hydrogen-passivated silicon (110) surface, reaction BCl3(g) + H* → BCl2* + HCl(g) (exchange with a surface group; the two bonds swap partners) at a surface Si atom, in-plane supercell area 1.25 nm²
functional: transition-state theory on HSE06-D3(BJ)//r2SCAN+rVV10
remark: not checked against measurements
log10 of the rate in s⁻¹ per unoccupied site for gas-phase reactant at 1 Torr crossing the barrier at 400 °C: -9.7
log10 of the rate in s⁻¹ per unoccupied site for gas-phase reactant at 1 Torr crossing the barrier at 600 °C: -6.9
log10 of the rate in s⁻¹ per unoccupied site for gas-phase reactant at 1 Torr crossing the barrier at 800 °C: -5.1
log10 of the rate in s⁻¹ per unoccupied site for gas-phase reactant at 1 Torr crossing the barrier at 1000 °C: -3.8
log k (base 10, s⁻¹) referenced to the adsorbed state, T = 400 °C: -1.6
log k (base 10, s⁻¹) referenced to the adsorbed state, T = 600 °C: 1.6